Compound; Symmetry; lab value; Functional; Result
simple cubic Sb; -; Sb (trigonal, R-3m): bulk modulus 42 GPa; PBE+D3(BJ); bulk modulus 65 GPa
Mo2STe3; P-3m1; -; LDA; calculated band gap 0.00 eV